Simulation summary

According to CHGNet 0.3.0 (machine-learned potential), tetragonal Pt2 Si2 Th1 (P4/nmm, #129) ((001) plane strained biaxially by -3%, remaining dimensions unchanged) has a lowest zone-center optical phonon frequency (negative if imaginary) of 22.98 cm-1.